Calculated properties

Ruddlesden-Popper Sr2ZrO4 ((001) in-plane biaxial strain of -1.5%) was studied in DFT (r2SCAN), where its computed bandgap equals 3.91 eV.
Within AM05, In2Ga4ScAlSe12 (space group P1) is found to have a direction-averaged hole mass mh (harmonic mean) of 0.795 m₀.